DFT results

- Ba₂SrS₃ [P3̄m1, #164]: evGW0@r2SCAN computed smallest direct gap 4.308 eV
- 6H-SiC [P63mc], +0.8% biaxial strain in the (0001) plane: GLLB-SC computed smallest direct gap 4.438 eV [experimental value: unstrained SiC (cubic, F-43m): smallest direct gap = 6.0 eV (300 K)]